WIrPt (Imm2) (spin-orbit: if heavy) was studied in the Boltzmann equation for a metal (on r²SCAN's electron-phonon coupling, with PBEsol's spin-orbit correction), where its resistivity due to phonon scattering at 300 K, calculated with the r2SCAN functional and any correction for spin-orbit interaction equals 19.80 μΩ-cm, its electrical resistivity due to phonon scattering at 300 K in the direction of highest conductivity (r²SCAN plus any spin-orbit coupling correction) equals 11.15 μΩ-cm, its resistivity anisotropy ρ_max/ρ_min (r2SCAN, with any spin-orbit correction) equals 4.94, its electron λ_mfp (300 K, r2SCAN, any SOC correction applied) equals 5.7 nm, its r2SCAN Drude scattering time τ of electrons at 300 K, including any SOC correction equals 6.9 fs and its line resistivity at 8 nm linewidth and 300 K (square cross-section) equals 14.9 μΩ-cm. Experiment gives Bi2TeSe2 (skippenite, R-3m) a density of 7.94 g/cm³ (calculated from X-ray cell). Within r2SCAN meta-GGA, Bi2TeSe2 (R3m) is found to have a volumetric mass density of 7.25 g cm⁻³, a formation energy ΔEcp relative to the most competing phases of 1 meV atom⁻¹ and a cohesive energy (E_coh) of 2.76 eV per atom. magnesium molybdate (MgMoO4) (I4_132) (temperature: 500) was studied in Boltzmann equation in r²SCAN+U, where its mean fractional linewidth ⟨Γ/ω⟩ at T = 500 K from the r2SCAN+U phonon Boltzmann equation equals 6.05 %. InZn2AgSe4 (I-42m) (temperature: 300) was studied in Boltzmann equation in PET-MAD, on a structure that the potential relaxed and DFT didn't, where its wave-like tunneling fraction of κL at 300 K from the Boltzmann transport equation with a machine learning potential equals 5.18 %, its fractional four-phonon scattering rate Γ4/Γ_tot of heat-carrying phonons at 300 K from the Boltzmann transport equation (BTE) using an ML interatomic potential equals 23.4 %, its phonon MFP at 50% of cumulative κL at 300 K from the Boltzmann transport equation with an MLIP equals 34.9 nm, its aa component of the lattice thermal conductivity tensor at 300 K (phonon Boltzmann equation, ML interatomic potential) equals 2.35 W m-1 K-1, its lattice contribution to the thermal conductivity along b at 300 K (Boltzmann transport, ML interatomic potential) equals 2.35 W m-1 K-1 and its lattice thermal conductivity κL in the c direction at 300 K from the phonon BTE with a machine learning interatomic potential equals 2.02 W m-1 K-1. Within r2SCAN meta-GGA, Y2CF2 (R-3m) is found to have a magnetic moment per atom of 0.00 μB/atom. Sc2SCl2 (P-3m1) was studied in r²SCAN+rVV10, where its difference in %R between polarizations (λ = 633 nm) equals 0 points. Within r²SCAN+U, InMoO2 (R-3m) is found to have a bulk modulus of 119 GPa. PbMg4GeV2O12 (I-42d) (temperature: 300) was studied in Boltzmann equation in PET-MAD, on a structure that the potential relaxed and DFT didn't, where its isotropic average of the lattice thermal conductivity κl at 300 K from MLP-based BTE calculations equals 1.82 W m-1 K-1, its κph at 300 K along the most thermally conductive direction, from the BTE using a machine learning potential (MLP) equals 1.95 W m-1 K-1, its lowest directional lattice thermal conductivity at 300 K from the Boltzmann transport equation with a machine-learning interatomic potential equals 1.54 W m-1 K-1, its ratio of κL along the most conductive direction to that along the least conductive at 300 K (Boltzmann transport, ML interatomic potential) equals 1.27, its average isotopically pure lattice thermal conductivity at 300 K (BTE, machine-learning potential) equals 1.82 W m-1 K-1 and its mean ratio of phonon linewidth to phonon frequency at 300 K from the Boltzmann equation with MLIP force constants equals 3.55 %. 9R lithium (R-3m) was studied in anisotropic Eliashberg theory in r²SCAN, where its r2SCAN superconducting critical temperature from the anisotropic Eliashberg equations with any spin–orbit coupling (SOC) correction applied equals 0.2 K. NiK6C8 (I4/mmm) was studied in HSE06 hybrid DFT, where its theoretical E_gap equals 3.27 eV. Mg2LaLi (Cmcm) was studied in r2SCAN meta-GGA, where its theoretical E_gap equals 0.00 eV. Al2NdLaO6 (R32) was studied in r2SCAN meta-GGA, where its volumetric mass density equals 6.68 g cm⁻³ and its formation energy ΔEcp relative to the most competing phases equals 3 meV atom⁻¹.